rev-vdW-DF2 predicts that Ru(chd) adsorbed on Ru(10-15) (chd: 1,3-cyclohexadiene) has a shortest bond from adsorbate Ru to surface Ru of 2.51 Å, a shortest C–Ru bond length between adsorbate and surface of 2.14 Å, a d<sub>max</sub>(C-C) within the adsorbate of 1.54 Å, a r<sub>max</sub>(Ru–C), adsorbate-internal bonds of 2.44 Å, a ruthenium–hydrogen bond length in the adsorbate of 1.96 Å and a carbon–hydrogen bond length in the adsorbate of 1.17 Å.